Compound	Symmetry	Case	Theory	Bulk modulus [GPa]
V4Mo3Cu intermetallic	P4/mmm	-	PET-OMat-S (machine-learned potential)	194
rubidium indium bismuth hydride RbInBiH	P3m1	in the unit cell of RbGaBiH	MACE-MPA-0 (machine-learned potential)	35
Hf2Sn intermetallic	P63/mmc	-	HSE06 hybrid DFT	120
strontium tantalum sulfide Sr6TaS8	Fm-3m	-	SevenNet-0 (machine-learned potential)	46